Within LAK on r2SCAN geometries, an O atom (bonded to 1 In, 1 Ga and 1 Zn at 1.80 to 2.09 Å) in a-InGaZnO₄ (low density, 5.24 g/cc) (pristine structure from quench run 6) (remark: such values missed their lab check; a learned potential made the glass; the sign means little, as η is near 1) is found to have a C_Q (e²qQ/h) of ¹⁷O of 4.26 MHz.